Relaxed structures from a DFT study of Rh on W's site at the ⟨100⟩ edge dislocation in W (Im-3m)

They can include metastable forms and reference structures, such as a clean host or a free molecule. Learned potentials proposed many of the starting structures, and made any amorphous part.

The defect in the dipole's cell (RhW587), relaxed in PBEsol with the first 384 atoms held:
588
Lattice="33.445 0 0 0.0809 31.2054 2.2307 0 0 8.9226" pbc="T T T"
W 2.45 0.112 2.232
W 15.821 0.064 2.232
W 5.795 0.27 2.232
W 12.425 0.322 2.232
W 9.115 0.389 2.233
W 17.658 2.068 2.232
W 0.664 2.185 2.232
W 3.999 2.333 2.232
W 14.274 2.309 2.232
W 7.396 2.539 2.232
W 10.779 2.627 2.232
W 22.636 4.068 2.231
W 25.859 4.076 2.231
W 19.402 4.161 2.232
W 29.096 4.163 2.231
W 16.137 4.323 2.232
W 32.348 4.284 2.231
W 2.171 4.414 2.232
W 12.809 4.541 2.233
W 5.481 4.56 2.232
W 8.957 4.834 2.232
W 21.084 6.326 2.231
W 24.266 6.288 2.231
W 27.449 6.329 2.231
W 17.896 6.437 2.232
W 30.641 6.422 2.231
W 0.392 6.541 2.232
W 14.69 6.59 2.232
W 3.595 6.667 2.232
W 11.393 6.681 2.233
W 6.807 6.814 2.232
W 22.718 8.534 2.231
W 25.854 8.534 2.232
W 19.59 8.608 2.232
W 28.993 8.598 2.231
W 16.487 8.743 2.232
W 32.126 8.707 2.232
W 1.792 8.837 2.232
W 13.454 8.913 2.232
W 4.85 8.987 2.232
W 7.802 9.185 2.233
W 10.563 9.183 2.232
W 21.205 10.814 2.231
W 24.3 10.77 2.231
W 27.401 10.803 2.231
W 18.135 10.932 2.232
W 30.495 10.9 2.231
W 0.12 11.032 2.232
W 15.109 11.109 2.232
W 3.159 11.185 2.232
W 12.132 11.34 2.232
W 6.156 11.366 2.233
W 9.147 11.52 2.232
W 22.769 13.034 2.231
W 25.846 13.027 2.231
W 19.71 13.134 2.232
W 28.918 13.105 2.231
W 31.969 13.237 2.232
W 16.683 13.304 2.232
W 1.557 13.392 2.232
W 13.679 13.516 2.232
W 4.576 13.559 2.232
W 7.603 13.698 2.233
W 10.657 13.694 2.232
W 18.22 15.505 2.232
W 33.437 15.603 2.232
W 15.21 15.702 2.232
W 3.022 15.76 2.233
W 6.063 15.893 2.233
W 9.124 15.944 2.233
W 12.184 15.875 2.233
W 1.46 17.969 2.232
W 4.512 18.101 2.233
W 13.72 18.072 2.232
W 7.584 18.179 2.233
W 10.661 18.172 2.233
W 2.935 20.306 2.233
W 6.028 20.403 2.233
W 9.13 20.437 2.233
W 12.224 20.392 2.233
W 4.436 22.608 2.233
W 13.839 22.598 2.232
W 7.576 22.673 2.232
W 10.712 22.672 2.233
W 2.789 24.784 2.233
W 5.981 24.877 2.233
W 9.164 24.918 2.233
W 12.345 24.88 2.233
W 4.334 27.044 2.233
W 14.027 27.045 2.232
W 7.571 27.131 2.233
W 10.794 27.138 2.233
W 2.628 29.161 2.232
W 5.926 29.295 2.233
W 12.462 29.318 2.232
W 9.198 29.371 2.233
W 0.782 0.036 4.463
W 4.119 0.189 4.463
W 14.101 0.205 4.463
W 7.46 0.346 4.463
W 10.766 0.388 4.463
W 32.454 2.115 4.462
W 15.971 2.182 4.463
W 2.324 2.257 4.463
W 5.684 2.424 4.463
W 12.457 2.529 4.462
W 9.075 2.605 4.463
W 21.022 4.102 4.462
W 24.245 4.059 4.462
W 27.475 4.113 4.462
W 17.77 4.238 4.462
W 30.719 4.221 4.462
W 0.532 4.348 4.462
W 14.488 4.428 4.463
W 3.808 4.481 4.462
W 7.179 4.674 4.463
W 10.594 4.912 4.462
W 22.674 6.297 4.462
W 25.855 6.3 4.462
W 19.489 6.374 4.462
W 29.042 6.37 4.462
W 16.29 6.512 4.463
W 32.237 6.48 4.462
W 1.988 6.603 4.462
W 5.187 6.731 4.463
W 13.061 6.655 4.463
W 8.479 6.904 4.462
W 24.284 8.525 4.462
W 21.151 8.563 4.462
W 27.423 8.559 4.462
W 30.56 8.65 4.462
W 18.032 8.67 4.462
W 0.24 8.77 4.463
W 14.951 8.826 4.463
W 3.329 8.908 4.463
W 11.968 9.009 4.462
W 6.335 9.067 4.464
W 9.197 9.36 4.463
W 22.75 10.782 4.462
W 25.85 10.777 4.462
W 28.95 10.845 4.462
W 19.666 10.865 4.462
W 16.614 11.014 4.463
W 32.033 10.962 4.462
W 1.644 11.107 4.463
W 13.614 11.212 4.463
W 4.661 11.273 4.463
W 7.637 11.475 4.463
W 10.658 11.481 4.463
W 24.307 13.019 4.462
W 21.236 13.073 4.462
W 27.384 13.057 4.462
W 18.192 13.211 4.462
W 30.446 13.166 4.462
W 0.043 13.313 4.463
W 15.179 13.408 4.463
W 3.068 13.475 4.463
W 6.085 13.639 4.463
W 12.176 13.619 4.463
W 9.13 13.722 4.463
W 31.923 15.524 4.463
W 16.715 15.603 4.463
W 1.507 15.683 4.463
W 4.54 15.831 4.463
W 13.7 15.797 4.463
W 7.59 15.933 4.464
W 10.656 15.926 4.463
W 2.984 18.04 4.463
W 15.238 17.995 4.463
W 12.194 18.133 4.463
W 6.046 18.15 4.464
W 9.123 18.187 4.464
W 13.764 20.341 4.463
W 4.48 20.361 4.463
W 7.579 20.429 4.463
W 10.68 20.424 4.464
W 2.869 22.557 4.463
W 6.007 22.647 4.463
W 12.279 22.643 4.463
W 9.146 22.681 4.463
W 4.387 24.836 4.464
W 13.94 24.833 4.463
W 7.574 24.906 4.463
W 10.756 24.91 4.463
W 2.711 26.986 4.463
W 5.955 27.093 4.463
W 9.185 27.148 4.463
W 12.408 27.104 4.463
W 4.28 29.231 4.463
W 14.113 29.237 4.463
W 7.566 29.345 4.463
W 10.829 29.363 4.463
W 2.45 0.112 6.693
W 15.821 0.064 6.694
W 5.795 0.27 6.694
W 12.425 0.322 6.694
W 9.115 0.389 6.694
W 17.658 2.068 6.693
W 0.664 2.185 6.693
W 3.999 2.333 6.693
W 14.274 2.309 6.694
W 7.396 2.539 6.694
W 10.779 2.627 6.694
W 22.636 4.068 6.693
W 25.859 4.076 6.693
W 19.402 4.161 6.693
W 29.096 4.163 6.693
W 16.137 4.323 6.693
W 32.348 4.284 6.693
W 2.171 4.414 6.693
W 12.809 4.541 6.694
W 5.481 4.56 6.694
W 8.957 4.834 6.694
W 21.084 6.326 6.693
W 24.266 6.288 6.693
W 27.449 6.329 6.693
W 17.896 6.437 6.693
W 30.641 6.422 6.693
W 0.392 6.541 6.693
W 14.69 6.59 6.693
W 3.595 6.667 6.693
W 11.393 6.681 6.694
W 6.807 6.814 6.693
W 22.718 8.534 6.693
W 25.854 8.534 6.693
W 19.59 8.608 6.693
W 28.993 8.598 6.693
W 16.487 8.743 6.693
W 32.126 8.707 6.693
W 1.792 8.837 6.693
W 13.454 8.913 6.693
W 4.85 8.987 6.694
W 7.802 9.185 6.694
W 10.563 9.183 6.694
W 21.205 10.814 6.693
W 24.3 10.77 6.692
W 27.401 10.803 6.693
W 18.135 10.932 6.693
W 30.495 10.9 6.693
W 0.12 11.032 6.693
W 15.109 11.109 6.693
W 3.159 11.185 6.693
W 12.132 11.34 6.693
W 6.156 11.366 6.694
W 9.147 11.52 6.694
W 22.769 13.034 6.693
W 25.846 13.027 6.693
W 19.71 13.134 6.693
W 28.918 13.105 6.693
W 31.969 13.237 6.693
W 16.683 13.304 6.693
W 1.557 13.392 6.693
W 13.679 13.516 6.694
W 4.576 13.559 6.694
W 7.603 13.698 6.694
W 10.657 13.694 6.694
W 18.22 15.505 6.693
W 33.437 15.603 6.694
W 15.21 15.702 6.693
W 3.022 15.76 6.694
W 6.063 15.893 6.694
W 9.124 15.944 6.694
W 12.184 15.875 6.694
W 1.46 17.969 6.694
W 4.512 18.101 6.694
W 13.72 18.072 6.694
W 7.584 18.179 6.694
W 10.661 18.172 6.694
W 2.935 20.306 6.694
W 6.028 20.403 6.694
W 9.13 20.437 6.694
W 12.224 20.392 6.694
W 4.436 22.608 6.694
W 13.839 22.598 6.694
W 7.576 22.673 6.694
W 10.712 22.672 6.694
W 2.789 24.784 6.694
W 5.981 24.877 6.694
W 9.164 24.918 6.694
W 12.345 24.88 6.694
W 4.334 27.044 6.694
W 14.027 27.045 6.694
W 7.571 27.131 6.694
W 10.794 27.138 6.694
W 2.628 29.161 6.694
W 5.926 29.295 6.694
W 12.462 29.318 6.694
W 9.198 29.371 6.694
W 0.782 0.036 8.924
W 4.119 0.189 8.924
W 14.101 0.205 8.925
W 7.46 0.346 8.925
W 10.766 0.388 8.925
W 32.454 2.115 8.924
W 15.971 2.182 8.924
W 2.324 2.257 8.924
W 5.684 2.424 8.925
W 12.457 2.529 8.924
W 9.075 2.605 8.925
W 21.022 4.102 8.924
W 24.245 4.059 8.924
W 27.475 4.113 8.924
W 17.77 4.238 8.924
W 30.719 4.221 8.924
W 0.532 4.348 8.924
W 14.488 4.428 8.925
W 3.808 4.481 8.924
W 7.179 4.674 8.924
W 10.594 4.912 8.924
W 22.674 6.297 8.924
W 25.855 6.3 8.924
W 19.489 6.374 8.924
W 29.042 6.37 8.923
W 16.29 6.512 8.924
W 32.237 6.48 8.924
W 1.988 6.603 8.924
W 5.187 6.731 8.925
W 13.061 6.655 8.925
W 8.479 6.904 8.924
W 24.284 8.525 8.924
W 21.151 8.563 8.924
W 27.423 8.559 8.924
W 30.56 8.65 8.924
W 18.032 8.67 8.924
W 0.24 8.77 8.924
W 14.951 8.826 8.924
W 3.329 8.908 8.924
W 11.968 9.009 8.924
W 6.335 9.067 8.925
W 9.196 9.36 8.925
W 22.75 10.782 8.924
W 25.85 10.777 8.924
W 28.95 10.845 8.924
W 19.666 10.865 8.924
W 16.614 11.014 8.925
W 32.033 10.962 8.924
W 1.644 11.107 8.925
W 13.614 11.212 8.924
W 4.661 11.273 8.925
W 7.637 11.475 8.925
W 10.658 11.481 8.925
W 24.307 13.019 8.924
W 21.236 13.073 8.924
W 27.384 13.057 8.924
W 18.192 13.211 8.924
W 30.446 13.166 8.924
W 0.043 13.313 8.925
W 15.179 13.408 8.924
W 3.068 13.475 8.924
W 6.085 13.639 8.925
W 12.176 13.619 8.925
W 9.13 13.722 8.925
W 31.923 15.524 8.924
W 16.715 15.603 8.924
W 1.507 15.683 8.924
W 4.54 15.831 8.924
W 13.7 15.797 8.924
W 7.59 15.933 8.924
W 10.656 15.926 8.924
W 2.984 18.04 8.924
W 15.238 17.995 8.924
W 12.194 18.133 8.924
W 6.046 18.15 8.924
W 9.123 18.187 8.924
W 13.764 20.341 8.924
W 4.48 20.361 8.924
W 7.579 20.429 8.924
W 10.68 20.424 8.924
W 2.869 22.557 8.924
W 6.007 22.647 8.924
W 12.279 22.643 8.924
W 9.146 22.681 8.924
W 4.387 24.836 8.924
W 13.94 24.833 8.924
W 7.574 24.906 8.924
W 10.756 24.91 8.924
W 2.711 26.986 8.924
W 5.955 27.093 8.924
W 9.185 27.148 8.924
W 12.408 27.104 8.924
W 4.28 29.231 8.924
W 14.113 29.237 8.924
W 7.566 29.345 8.924
W 10.829 29.363 8.924
W 24.236 1.834 2.231
W 20.968 1.9 2.231
W 27.501 1.903 2.231
W 30.796 2.041 2.232
W 21.249 15.335 2.229
W 24.307 15.265 2.231
W 27.367 15.315 2.229
W 30.408 15.446 2.232
W 22.78 17.523 2.228
W 25.827 17.514 2.229
W 28.853 17.646 2.229
W 19.757 17.691 2.229
W 31.873 17.813 2.232
W 16.749 17.901 2.232
W 24.294 19.707 2.218
W 27.282 19.832 2.234
W 21.306 19.855 2.228
W 30.274 20.017 2.23
W 18.325 20.092 2.231
W 33.311 20.174 2.232
W 15.295 20.274 2.232
W 22.889 21.992 2.226
W 28.587 22.216 2.233
W 19.988 22.278 2.233
W 31.64 22.367 2.233
W 1.304 22.5 2.233
W 16.945 22.459 2.233
W 22.025 24.436 2.212
W 26.582 24.394 2.193
W 29.835 24.534 2.236
W 18.743 24.608 2.235
W 33.036 24.665 2.234
W 15.537 24.769 2.232
W 24.298 26.346 2.201
W 20.653 26.643 2.241
W 27.946 26.621 2.231
W 31.256 26.788 2.234
W 1.081 26.923 2.232
W 17.306 26.879 2.233
W 22.614 28.621 2.236
W 25.992 28.621 2.221
W 19.17 28.899 2.234
W 29.418 28.859 2.232
W 32.759 29.02 2.231
W 15.777 29.135 2.232
W 24.309 30.809 2.231
W 20.992 30.915 2.236
W 27.619 30.914 2.231
W 17.605 31.143 2.233
W 30.97 31.089 2.232
W 25.662 21.997 2.251
W 22.605 1.849 4.463
W 25.864 1.852 4.463
W 19.315 1.977 4.461
W 29.143 1.968 4.462
W 22.775 15.283 4.462
W 25.839 15.274 4.462
W 19.731 15.409 4.462
W 28.89 15.373 4.462
W 24.303 17.492 4.462
W 21.258 17.584 4.462
W 27.347 17.562 4.462
W 30.363 17.729 4.462
W 18.253 17.797 4.462
W 33.387 17.893 4.462
W 22.784 19.718 4.462
W 25.798 19.722 4.462
W 28.772 19.93 4.462
W 19.824 19.986 4.463
W 31.787 20.099 4.463
W 1.397 20.244 4.463
W 16.818 20.19 4.462
W 24.24 21.859 4.462
W 27.094 22.132 4.462
W 21.474 22.17 4.463
W 30.097 22.296 4.462
W 18.481 22.371 4.462
W 33.189 22.436 4.463
W 15.398 22.536 4.463
W 24.901 24.341 4.463
W 20.367 24.512 4.462
W 28.204 24.468 4.462
W 31.432 24.602 4.463
W 1.19 24.727 4.463
W 17.144 24.693 4.463
W 22.622 26.389 4.463
W 26.215 26.526 4.462
W 29.606 26.715 4.462
W 18.974 26.772 4.462
W 32.893 26.858 4.463
W 15.665 26.967 4.463
W 24.313 28.578 4.462
W 20.932 28.726 4.462
W 27.728 28.763 4.463
W 31.095 28.943 4.462
W 17.466 29.021 4.462
W 0.972 29.091 4.463
W 22.657 30.839 4.462
W 25.959 30.839 4.462
W 19.316 31.016 4.462
W 29.298 31.005 4.462
W 32.641 31.168 4.462
W 24.236 1.833 6.692
W 20.968 1.901 6.693
W 27.5 1.903 6.693
W 30.795 2.039 6.693
W 21.249 15.335 6.695
W 24.306 15.265 6.694
W 27.367 15.315 6.695
W 30.407 15.446 6.693
W 22.78 17.524 6.697
W 25.827 17.514 6.695
W 28.853 17.646 6.696
W 19.756 17.691 6.695
W 31.873 17.813 6.693
W 16.749 17.901 6.693
W 24.295 19.707 6.706
W 27.281 19.832 6.69
W 21.306 19.854 6.697
W 30.275 20.017 6.694
W 18.325 20.092 6.694
W 33.311 20.174 6.693
W 15.295 20.274 6.693
W 22.889 21.99 6.699
W 25.662 21.999 6.673
W 28.587 22.216 6.692
W 19.989 22.278 6.691
W 31.64 22.367 6.692
W 1.304 22.5 6.693
W 16.945 22.459 6.693
W 22.026 24.435 6.712
W 26.582 24.395 6.732
W 29.835 24.535 6.689
W 18.743 24.608 6.69
W 33.036 24.665 6.692
W 15.537 24.769 6.693
W 24.297 26.347 6.723
W 20.653 26.643 6.683
W 27.946 26.621 6.694
W 31.256 26.788 6.692
W 1.081 26.923 6.693
W 17.306 26.879 6.692
W 22.613 28.62 6.688
W 25.992 28.621 6.703
W 19.17 28.899 6.691
W 29.418 28.86 6.693
W 32.759 29.02 6.694
W 15.776 29.136 6.693
W 24.309 30.809 6.693
W 20.993 30.915 6.689
W 27.619 30.914 6.693
W 17.605 31.143 6.692
W 30.97 31.089 6.693
W 22.604 1.849 8.923
W 25.864 1.852 8.923
W 19.315 1.977 8.925
W 29.143 1.968 8.923
W 22.776 15.288 8.924
W 25.839 15.279 8.923
W 19.733 15.413 8.924
W 28.889 15.375 8.923
W 24.303 17.5 8.923
W 21.267 17.605 8.923
W 27.34 17.58 8.923
W 30.362 17.729 8.924
W 18.254 17.796 8.924
W 33.387 17.894 8.924
W 22.819 19.798 8.924
W 25.771 19.784 8.923
W 28.77 19.931 8.923
W 19.823 19.984 8.924
W 31.787 20.098 8.924
W 1.397 20.244 8.924
W 16.817 20.191 8.924
W 27.101 22.115 8.923
W 21.486 22.15 8.924
W 24.296 22.293 8.923
W 30.108 22.291 8.924
W 18.482 22.371 8.924
W 33.192 22.436 8.924
W 15.398 22.536 8.924
W 28.269 24.449 8.924
W 20.339 24.496 8.924
W 31.444 24.598 8.924
W 1.193 24.727 8.924
W 17.14 24.691 8.924
Rh 24.305 24.772 8.922
W 22.329 26.478 8.924
W 26.291 26.456 8.924
W 29.621 26.713 8.924
W 18.971 26.771 8.924
W 32.895 26.856 8.924
W 15.665 26.968 8.924
W 24.298 28.556 8.923
W 20.877 28.769 8.923
W 27.728 28.753 8.923
W 31.096 28.946 8.924
W 17.466 29.024 8.924
W 0.973 29.091 8.924
W 22.658 30.835 8.923
W 25.958 30.835 8.923
W 19.307 31.027 8.924
W 29.293 31.003 8.924
W 32.64 31.168 8.924
